crystal  system  theory  remark  surface segregation energy from a substitutional site in bulk Ru, solute left at its as-cleaved site (negative if bound) [eV]
Mo at the (10-13)[1-210] symmetric tilt grain boundary in hcp Ru  one solute atom per 0.67 nm²  r²SCAN  not checked against measurements; the host has moments that may be an artifact  -0.03